Simulation summary

r2SCAN+rVV10 run on bare β-Si3N4(0001), surface Si atom (bonded to 3 N, and to Cl of the adsorbate; 0.4 Å below the adsorbate-free surface's top heavy atom; one of 3 alike) beside intact adsorbed BCl3, coverage 0.67 per nm² (remark: the surface is metastable, as it has a lower form; at best metastable, as a reacted form is lower) finished: shortest Si–N bond = 1.60 Å, Si-N bond length (max) = 1.84 Å, surface–adsorbate Si–Cl bond length = 2.37 Å